Calculated properties

Formula, Symmetry, Case, Functional, Remark, Result
non-crystalline InGaZnO4 formed by cooling at 3 kelvin per picosecond, -, "O atom (bonded to 4 In; to 4 In and 1 Zn without the defect; 2.61 Å from the defect) at an O vacancy holding one H (charge +1; as H on metal; the missing O was bonded to 2 In and 1 Ga; nearest metals Ga at 1.9 Å, In at 2.0 Å, In at 2.4 Å, Ga at 3.3 Å and Zn at 3.4 Å)", DFT (r2SCAN), such values missed their lab check; a learned potential made the glass, NQCC C_Q for ¹⁷O 3.01 MHz; quadrupolar asymmetry parameter ηQ 0.60
alpha-quartz silicon dioxide, P3_221, "Cu_Si, lowest-energy structure taken separately for each charge", DD-r2SCAN, the supercell may bias an open shell's anisotropy; not checked against measurements, "lowest eigenvalue of the elastic dipole tensor in charge state -1, with the Fermi level at the VBM (positive for lattice expansion) 0.1 eV; intermediate principal component of the defect elastic dipole in charge state -1, Fermi energy at the valence-band maximum, positive for a defect that expands the host 0.8 eV; maximum eigenvalue of the elastic dipole tensor Pij for q = -1 and EF = E_VBM (positive = expansive) 4.3 eV"